With PET-OMat-S (machine-learned potential), we obtain for rhombohedral CdZnS2 in #160 (-1% (10-10) biaxial strain) (remark: without LO-TO splitting) a top optical phonon of 316 cm-1.

Calculations on orthorhombic Pb2TiSnO6 in #38 with GGA-PBEsol (remark: without LO-TO splitting) yield a top optical phonon of 769 cm-1.